Task: estimate the PBEsol result for the (001) surface of Cu4MnTe4 (I-42m) (5.9 Å film).
Answer: density of states within about 0.2 eV of the Fermi level 0.609 states/eV per atom, spin polarisation near the Fermi level 41.37 % and largest spin moment on one atom 3.568 μB

Task: estimate the HSE06 result for the (010) surface of Zr2S3 (C2/m) (21.4 Å film).
Answer: density of states within about 0.2 eV of the Fermi level 0.286 states/eV per atom